crystal, space group, method, mean interband ε2 from 800 to 2500 nm
Ga2Au5Ag5, C2/m, r²SCAN, 46
SnAg2Y3, Cmmm, r²SCAN, 22
NaRh2GeAs, I4mm, r²SCAN, 19
Pt5Pd6Hf, Immm, r²SCAN, 66
Y2TiAlN, P4/mmm, r²SCAN, 19
Ru2Ir, C2/m, r²SCAN, 46
beta1-Mg3Nd, -, r²SCAN, 21
ZnRh3Ni4, I4/mmm, r²SCAN, 76